Calculated properties

AuInGa (F-43m); DFT-r2SCAN; d_NN(Au–Ga) 2.76 angstrom; d_NN(Au–In) 2.76 angstrom
LaYAgGa (F-43m); DFT-r2SCAN; d_NN(La–Ag) 3.22 angstrom; d_NN(La–Ga) 3.22 angstrom; d_NN(Y–Ag) 3.22 angstrom
Sr2AgIn3 (Cm); DFT-r2SCAN; d_NN(Ag–In) 2.85 angstrom; minimum In–In interatomic distance 2.95 angstrom; d_NN(Sr–In) 3.39 angstrom
Ni5InSb (P4/mmm); DFT-r2SCAN; d_NN(Ni–Sb) 2.51 angstrom; d_NN(Ni–In) 2.60 angstrom; minimum Ni–Ni interatomic distance 2.60 angstrom
Rb2Pb2(CO3)3 (I2_13); DFT-r2SCAN; d_NN(C–O) 1.29 angstrom; d_NN(Pb–O) 2.56 angstrom; d_NN(Rb–O) 2.89 angstrom
CoPt2Cu (R-3m); DFT-r2SCAN; d_NN(Co–Pt) 2.63 angstrom; d_NN(Pt–Cu) 2.66 angstrom
AsP3 (R3m); r2SCAN+rVV10; minimum P–P interatomic distance 2.28 angstrom; d_NN(As–P) 2.34 angstrom
Sc3Cu4Si4 (Immm); DFT-r2SCAN; d_NN(Cu–Si) 2.24 angstrom; d_NN(Sc–Si) 2.86 angstrom; d_NN(Sc–Cu) 2.91 angstrom